First-principles data

## fluorine incorporated in place of oxygen in an amorphous Ga-Zn-O network (Ga-to-Zn ratio of 2 to 1), O site originally coordinated by two Ga at 1.83 and 1.84 Å and one Zn at 2.02 Å
HISS results
remark: a learned potential made the glass; not checked against measurements; one site in one model
Fermi level, counted upwards from the conduction band minimum, at which the ion takes two electrons and parts into a neutral O vacancy and a distant ion (charge +1): -0.06 eV

## bilayer of PtSSe (S-Pt-Se from the bottom) in AbC CbA stacking, registry given bottom first, anions in caps
HSE06-D3(BJ) on r²SCAN+rVV10 geometries results
remark: not checked against measurements; sensitive to the layer spacing, which this method didn't relax
total energy minus that of the AbC AcB-stacked structure: 182.47 meV per unit cell

## single Cu atom adsorbed on a two-monolayer pseudomorphic Cu film on Pt(111)
transition-state theory on RPBE with PBEsol's prefactor results
remark: not checked against measurements; it's partly embedded in the top layer; the added element's arrangement is assumed; only a scale, as the barrier is under 3 kT
k_hop per path along the easiest direction (T = 25 °C): 5.8e+11 s⁻¹
k_hop per path along the easiest direction (T = 100 °C): 8.8e+11 s⁻¹
k_hop per path along the easiest direction (T = 250 °C): 1.4e+12 s⁻¹
k_hop per path along the easiest direction (T = 400 °C): 1.9e+12 s⁻¹

## amorphous In₂O₃, In atom (with a share of the trapped electrons; neighbours O at 2.16, 2.19, 2.24, 2.28 and 2.30 Å; nearest metal In at 3.06 Å; 2.09 Å from the defect) at an O vacancy with one H 2.8 Å away (charge -1; as H on metal; the missing O was bonded to 4 In; the metals nearest to the vacant site are In at 1.8 Å, In at 2.1 Å, In at 2.1 Å, In at 2.6 Å and In at 3.7 Å)
HSE06 ΔSCF on r²SCAN geometries results
remark: not checked against measurements; a learned potential made the glass; it may ionize in a larger cell; metals trap two of the electrons, and in HSE06 such forms are almost never as stable as charge +1; without the cell's charged background, about 0.2 eV higher per unit of positive charge
In 3d core-level binding energy shift relative to the In average in the defect-free film: 0.05 eV

## platinum dialuminide [Fm3̄m], platinum atoms randomly occupying aluminum lattice sites, Al-site fraction 9%, overall site fraction 5.8/100
r²SCAN on PBEsol geometries results
approximate Al share of the projected DOS at the Fermi level: 22 %
approximate Pt share of the projected DOS at the Fermi level: 78 %

## wurtzite aluminium nitride [P6₃mc], lithium–scandium complex (Li_Al–Sc_Al), charge 0, spin 1, about Cs symmetry, nucleus: Li with 4 N at 1.91 to 2.16 Å, part of the defect, 2.15 Å from the atom with the most spin
HSE06 results
smallest-magnitude principal component of the ⁷Li HFC tensor: -1.36 MHz
intermediate-magnitude principal component of the ⁷Li HFC tensor: -4.41 MHz
largest-magnitude principal component of the ⁷Li HFC tensor: -7.62 MHz

## rearranged F,NH-containing a-Si₃N₄ surface after replacement of 3.4 N per nm² by 3 F per N, reaction N(surface) + 3 HF(g) → 3 F(surface) + NH3(g), cell area 1.16 nm²
RPBE//r²SCAN+rVV10 results
remark: not checked against measurements; a rebuilt layer, which a real surface needn't reach; its edge-sharing tetrahedra may be unusually reactive; one patch of a glass that a learned potential made
ΔE_r averaged over the coverage interval starting at 2.6 nm⁻² and ending at this coverage: -2.54 eV

## perovskite SrZrO3 with 1 Sr for Zr and 1 O vacancy in 8 formula units, lowest arrangement found, stress-free, space group P1, pseudocubic axes a ≤ b ≤ c
LDA results
remark: the same calculation in r2SCAN+rVV10 missed its lab check; the cell is polar, so this may be a frozen ferroelectric's response
a-axis soft-mode frequency: 235 cm-1
wavenumber of the soft transverse optical phonon polarised along b: 198 cm-1
c-axis soft-mode frequency: 215 cm-1
soft-mode fraction of the ionic dielectric tensor component ε_ion,aa: 0.07
proportion of the ionic dielectric response along b arising from the soft phonon: 0.10
relative contribution of the soft mode to the lattice dielectric constant along c: 0.18

## polar orthorhombic Hf₀.₅Zr₀.₅O₂ (space group Pca2_1) with 6.25% of the cations replaced by Ca and 12.5% by Ta, zero stress, one Hf₁₃Zr₁₃Ta₄Ca₂O₆₄ special quasirandom structure (SQS)
PBEsol results
average clamped static dielectric constant: 25.5
static dielectric constant along the long a axis at fixed strain: 22.3
low-frequency dielectric constant along [010], clamped cell: 28.4
static relative permittivity ε_r along the polar c-axis at constant strain: 25.9

## Ge(100)-(2×1) surface made up of H–Ge–Ge–SH dimers with all SH groups on one side of the row, band of the Ge-H stretch of GeH bonded to three Ge (4 modes per cell) at the reacting site after the step S-H* + HfCl4 → S-HfCl3* + HCl, simulation cell of 1.3 nm²
r²SCAN+rVV10 results
remark: the product may have lower forms
position of the band's lowest-lying mode in the harmonic approximation: 2095 cm-1
maximum harmonic wavenumber among the band's modes: 2115 cm-1

## melt-quenched amorphous InGaZnO₄ (quench rate 270 K/ps), O atom (bonded to 1 In, 1 Ga and 1 Zn; to 1 In, 1 Ga and 2 Zn without the defect; 3.47 Å from the defect) at an O vacancy with one H 4.0 Å away (charge +1; as H on metal; the missing O was bonded to 1 In and 2 Zn; the metals nearest to the vacant site are Zn at 1.8 Å, In at 2.2 Å, Zn at 2.3 Å, In at 2.8 Å and Ga at 3.1 Å)
r2SCAN results
remark: not checked against measurements; a learned potential made the glass; includes a lasting rearrangement of the glass; without the cell's charged background, about 0.2 eV higher per unit of positive charge; with the core hole its sign may differ
initial-state contribution to the O 1s binding energy shift from the average over O atoms in the defect-free film: -0.03 eV
initial-state chemical shift of the O 1s XPS binding energy from the same atom's defect-free value: 0.03 eV

## TMG on clean Ni(100), not dissociated, surface concentration 1.04E14 cm-2
r²SCAN+rVV10 results
remark: at best metastable, as a reacted form is lower in r2SCAN+rVV10
sum of the net atomic Bader charges over the adsorbate: -0.15 e
work function shift upon adsorption: -0.57 eV
modulus of the adsorbate's Hirshfeld-projected spin magnetic moment: 0.05 μ_B

## SiH₄* dissociation into SiH₃* and H* on Si-terminated TaSi₂(101̄2) with 6.5 preadsorbed I atoms per nm², A = 1.53 nm²
r²SCAN+rVV10//rev-vdW-DF2 results
remark: the same calculation in rev-vdW-DF2 missed its lab check on clean surfaces' barriers; the barrier may be far too high, as the path may not begin at the reactant's lowest pose; the surface itself rearranges; the layer rearranges into a higher form than its reference, and a lower one may exist; the search may have missed a lower arrangement of the layer; getting through the layer probably has a higher barrier; it binds differently on the clean surface
difference in gas-referenced transition-state energy between the covered and clean surfaces (covered − clean): 1.65 eV

## bare Mo(110), band of the bend of CH bonded to two C and two Mo (mixed with the C-C stretch of CH bonded to two C and Mo; skeletal bend at CH bonded to two C and two Mo; the 2nd highest in wavenumber of 3 such; one mode per cell) at the reacting site after the step aniline → NHPh* + H* (aniline dissociates at a bond to H), 1.1 nm² cell
r²SCAN+rVV10 results
remark: such values missed their lab check in r2SCAN+rVV10; the product may have lower forms
harm. freq.: 885 cm-1

## transition state of the gas-phase ligand exchange Ru(acac)2(CO)2 + Al(CH3)2Cl → Ru(acac)Cl(CO)2 + Al(acac)(CH3)2, singlet path, step 1 of 2; acac: acetylacetonate
ωB97X-V results
absolute value of the imaginary frequency: 83 cm-1
Hirshfeld charge of the first reactant fragment: 0.30 e

## bare monoclinic ZrO2(001), ordered monolayer of the sulfonic acid C8H18O3S (R-SO3H → RSO3* + H*, R = octyl, H* on a surface anion)
optB88-vdW on rev-vdW-DF2 geometries results
remark: this kind of calculation missed its lab check; at one density or more, includes a rearrangement of the surface
energetically most favourable coverage on a per-molecule basis, of 2.48 and 3.73: 3.73 molecules/nm²